Simulation summary

Al2InB3As6 (space group Cm) | DFT-r2SCAN | heat of formation: -0.02 eV per atom
PtNi2 (space group P2/m) | DFT-PBEsol | computed energy band gap: 0.00 eV
InAl$_3$AsBi$_3$(010) surface (space group Cm), film 4.4 angstroms in thickness | DFT-PBEsol | avg. NN distance r$_{NN}$: 2.597 Å | distance between the top and bottom atomic planes of the slab: 3.178 Å | shortest interatomic distance: 2.411 Å
diamond cubic Si (space group Fd-3m), (111) surface, 15.8 Å film, hydrogen-capped | DFT-PBEsol | computed minimum vertical band gap: 1.613 eV; vs experiment: bulk Si (Fd-3m): smallest direct gap 3.4 eV (300 K)
MgFeO$_2$ (space group R-3m), neutral point defect Fe$_\text{Mg}$, 28-atom supercell, referenced to the pure elements | DFT-PBE | defect formation enthalpy ΔH$_f$: 3.54 eV
Li$_2$CuO$_2$(010) surface (space group Immm), film 3.7 angstroms in thickness | DFT-PBEsol | density of states within about 0.2 eV of the Fermi energy: 0.694 states/eV per atom
GaAl$_2$N$_3$ (space group P6$_3$mc), point defect Si$_\text{Ga}$, Si doping level: 25% | DFT-PBEsol | computed energy separation between the highest filled and lowest empty states: 0.000 eV
luzonite-type InGa3P4 (space group P-43m) | PET-MAD-S 1.6+D3(BJ) (machine-learned potential) | isotropic shear modulus μ (Hill approximation): 44.50 GPa | isotropic Young's modulus in the Voigt–Reuss–Hill (VRH) scheme: 112.1 GPa | mixing energy relative to InP and GaP in the F-43m structure: 23.05 meV per atom | Poisson's ratio (Voigt–Reuss–Hill average): 0.259 | Vickers hardness (empirical model): 6.719 GPa | longitudinal sound velocity v$_l$ (polycrystalline): 5.592 km/s
ordered Mg$_{0.5}$Zn$_{0.5}$I$_2$ (space group P2/m), two-dimensional crystal, 2-layer stack | HSE06@PBE | VBM depth below vacuum: 6.73 eV
ScZn2Te3H (space group P-6m2), (11-20) surface, 3.9 Å film | DFT-r2SCAN (remark: doubtful: it includes the strain energy of another functional's geometry) | surface energy: -0.01 J/m^2
Ta2Nb4CN2 (space group C2), Pb substituting for Nb (site 1 of 2), 8.33% Pb | DFT-PBE | density of states within about 0.4 eV of the Fermi energy: 0.428 states/eV per atom
ordered Sn$_{0.2}$Si$_{0.8}$C (space group R3m) | DFT-r2SCAN | computed largest energy gap near the Fermi level: 1.076 eV | computed energy separation between the highest filled and lowest empty states: 1.076 eV